First-principles data

Task: estimate the HSE06 at r²SCAN's lattice result for the Cl–Mg complex (Cl_C–Mg_Si) in 4H-silicon carbide (space group No. 186) (4H polytype, charge +1, Cs symmetry, local vibrational mode: the only one, mostly of atoms other than the defect's Mg) (remark: the structure may be metastable in r2SCAN; may lie within the host's longitudinal optical band).
Answer: harmonic wavenumber 976 cm-1